Simulation summary

According to r2SCAN+rVV10, trisilylamine adsorbed on bare Ta(110) (coverage 0.81 per nm², reacted: split into Si3NH3 (on Ta) and 6 × H (on Ta), 6 Si-H bonds opened) has a net atomic (Bader) charge on the original adsorbate atoms of -5.19 e and a change in work function on adsorption (ΔΦ) of -0.46 eV.

According to r2SCAN+rVV10, Br2 adsorbed on bare W(110) (coverage 0.88 per nm², reacted: split into 2 × Br (on W), 1 Br-Br bond opened) has a net atomic (Bader) charge on the original adsorbate atoms of -1.08 e and a change in work function on adsorption (ΔΦ) of -0.39 eV.

At the r2SCAN+rVV10 level, SiH<sub>3</sub>Cl adsorbed on the bare (111) facet of Rh (coverage 1.01 per nm², reacted: split into SiCl (on Rh) and 3 × H (on Rh), 3 Si-H bonds opened) shows a net atomic (Bader) charge on the original adsorbate atoms of 0.49 e and a change in work function on adsorption (ΔΦ) of 0.00 eV.

According to r2SCAN+rVV10, Cl2 adsorbed on bare θ-TaN(0001), ending in Ta (coverage 1.12 per nm², reacted: split into 2 × Cl (on Ta), 1 Cl-Cl bond opened) (remark: the surface is metastable, as it has a lower form) has a net atomic (Bader) charge on the original adsorbate atoms of -1.37 e and a change in work function on adsorption (ΔΦ) of -0.48 eV.

At the r2SCAN+rVV10 level, Br<sub>2</sub>(ads) on TiN(111) with NH termination, one NH on every next nitrogen lattice site (coverage 1.08 per nm², reacted: split into Br (on Ti) and Br (unbound), 1 Br-Br bond opened) (remark: an idealized termination) shows a net atomic (Bader) charge on the original adsorbate atoms of -1.23 e and a change in work function on adsorption (ΔΦ) of 2.63 eV.

According to r2SCAN+rVV10, CF<sub>3</sub>COOH(ads) on β-Si<sub>3</sub>N<sub>4</sub>(0001), surface termination 6.0 NH<sub>2</sub>/nm² + 6.0 NH/nm² (coverage 0.67 per nm², reacted: split into C2O2F3 (unbound) and H (on N), 1 O-H bond opened) has a net atomic (Bader) charge on the original adsorbate atoms of -0.34 e and a change in vacuum level on adsorption of 1.05 eV.

According to r2SCAN+rVV10, HBr adsorbed on the bare (111) facet of Pt (coverage 0.94 per nm², reacted: split into Br (on Pt) and H (on Pt), 1 Br-H bond opened) has a net atomic (Bader) charge on the original adsorbate atoms of -0.12 e and a change in work function on adsorption (ΔΦ) of -0.33 eV.

According to r2SCAN+rVV10, SiH<sub>4</sub>/(2×2)-O/Ru(0001) with a quarter monolayer of hcp-site O (coverage 0.99 per nm², reacted: split into SiH2 (on Ru) and 2 × H (on Ru), 2 Si-H bonds opened) has a net atomic (Bader) charge on the original adsorbate atoms of 0.23 e and a change in work function on adsorption (ΔΦ) of -0.28 eV.

At the r2SCAN+rVV10 level, F2 adsorbed on bare MgO(100) (coverage 0.71 per nm², reacted: split into 2 × F (on Mg), 1 F-F bond opened) shows a net atomic (Bader) charge on the original adsorbate atoms of -1.85 e and a change in vacuum level on adsorption of 0.55 eV.

At the r2SCAN+rVV10 level, F<sub>2</sub> adsorbed on monolayer WSe<sub>2</sub> (freestanding) (coverage 0.66 per nm², reacted: split into 2 × F (on Se), 1 F-F bond opened) shows a net atomic (Bader) charge on the original adsorbate atoms of -1.24 e and a change in vacuum level on adsorption of 0.41 eV.

At the r2SCAN+rVV10 level, F2 adsorbed on a free monolayer of MoS2, with one top S in 16 missing (coverage 0.72 per nm², reacted: split into 2 × F (on Mo), 1 F-F bond opened) shows a net atomic (Bader) charge on the original adsorbate atoms of -1.33 e and a change in vacuum level on adsorption of 0.15 eV.

At the r2SCAN+rVV10 level, CH<sub>2</sub> at the mono-H-terminated Si(111) surface, one H per topmost Si (coverage 0.87 per nm², reacted: CH3 (with H from the surface, on Si)) shows a net atomic (Bader) charge on the original adsorbate atoms of -0.69 e, a change in vacuum level on adsorption of -0.16 eV and a size of the Hirshfeld-partitioned spin moment on the adsorbed species of 0.00 Bohr magnetons.

At the r2SCAN+rVV10 level, clean RuAl(110) with adsorbed GeCl<sub>4</sub> (coverage 1.00 per nm², reacted: split into GeCl (on Ru) and 3 × Cl (on Al and Ru), 3 Ge-Cl bonds opened) shows a net atomic (Bader) charge on the original adsorbate atoms of -1.88 e and a change in work function on adsorption (ΔΦ) of 0.32 eV.

At the r2SCAN+rVV10 level, Si<sub>2</sub>H<sub>6</sub> adsorbed on the bare (111) facet of Ir (coverage 0.98 per nm², reacted: split into Si2H2 (on Ir) and 4 × H (on Ir), 4 Si-H bonds opened) (remark: some Bader basins are ill defined) shows a net atomic (Bader) charge on the original adsorbate atoms of 2.61 e.

According to r2SCAN+rVV10, O<sub>3</sub> adsorbed on bare TiSi<sub>2</sub>(001), Strukturbericht type C54 (coverage 0.64 per nm², reacted: split into 3 × O (on Si and Ti), 2 O-O bonds opened) (remark: may include a relaxation of the slab itself; the thin slab distorts; the surface is metastable, as it has a lower form) has a net atomic (Bader) charge on the original adsorbate atoms of -4.60 e and a change in work function on adsorption (ΔΦ) of 0.45 eV.

At the r2SCAN+rVV10 level, H2O2 adsorbed on bare Ti(0001) (coverage 0.84 per nm², reacted: split into 2 × OH (on Ti), 1 O-O bond opened) (remark: the slab's magnetism is unchecked; the slab's magnetism is probably much exaggerated; some Bader basins are ill defined) shows a net atomic (Bader) charge on the original adsorbate atoms of -1.52 e.

At the r2SCAN+rVV10 level, clean NiAl(110) with adsorbed XeF<sub>2</sub> (coverage 1.08 per nm², reacted: split into Xe (unbound) and 2 × F (on Al), 2 Xe-F bonds opened) shows a net atomic (Bader) charge on the original adsorbate atoms of -1.91 e and a change in work function on adsorption (ΔΦ) of -0.02 eV.

At the r2SCAN+rVV10 level, Cl2 adsorbed on Mo(110), with half a layer of O in threefold hollows (2×1) (coverage 0.89 per nm², reacted: split into 2 × Cl (on Mo), 1 Cl-Cl bond opened) shows a net atomic (Bader) charge on the original adsorbate atoms of -1.09 e and a change in work function on adsorption (ΔΦ) of 0.09 eV.

According to r2SCAN+rVV10, HF on clean α-Al<sub>2</sub>O<sub>3</sub>(0001) (coverage 0.73 per nm², reacted: split into F (on Al) and H (on O), 1 F-H bond opened) has a net atomic (Bader) charge on the original adsorbate atoms of -0.26 e and a change in vacuum level on adsorption of 0.62 eV.

According to r2SCAN+rVV10, HCl over fluorinated m-HfO<sub>2</sub>(001) (7.6 F_br per nm²) (coverage 0.95 per nm², reacted: split into Cl (on Hf) and H (on O), 1 Cl-H bond opened) (remark: one of several forms of this termination; the surface is metastable, as it has a lower form) has a net atomic (Bader) charge on the original adsorbate atoms of -0.04 e and a change in vacuum level on adsorption of 0.24 eV.

At the r2SCAN+rVV10 level, Cl<sub>2</sub> adsorbed on the bare (0001) facet of Co (coverage 1.19 per nm², reacted: split into 2 × Cl (on Co), 1 Cl-Cl bond opened) shows a net atomic (Bader) charge on the original adsorbate atoms of -1.11 e, a change in work function on adsorption (ΔΦ) of -0.05 eV and a size of the Hirshfeld-partitioned spin moment on the adsorbed species of 0.17 Bohr magnetons.

At the r2SCAN+rVV10 level, F2 adsorbed on hydroxylated monoclinic ZrO2(-111), with 4.5 bridging OH per nm² (coverage 0.75 per nm², reacted: split into 2 × F (on Zr), 1 F-F bond opened) shows a net atomic (Bader) charge on the original adsorbate atoms of -1.51 e and a change in vacuum level on adsorption of 0.37 eV.

At the r2SCAN+rVV10 level, Br<sub>2</sub> on the bare CoSi<sub>2</sub>(111) surface, terminated by a complete Si-Co-Si trilayer (coverage 0.91 per nm², reacted: split into 2 × Br (on Co and Si), 1 Br-Br bond opened) shows a net atomic (Bader) charge on the original adsorbate atoms of -1.08 e and a change in work function on adsorption (ΔΦ) of -0.26 eV.

According to r2SCAN+rVV10, clean RuO<sub>2</sub>(110) with adsorbed HF (coverage 0.85 per nm², reacted: split into F (on Ru) and H (on O), 1 F-H bond opened) (remark: the slab's magnetism is unchecked; the slab's magnetism is probably much exaggerated) has a net atomic (Bader) charge on the original adsorbate atoms of -0.01 e, a change in work function on adsorption (ΔΦ) of 0.25 eV and a size of the Hirshfeld-partitioned spin moment on the adsorbed species of 0.10 Bohr magnetons.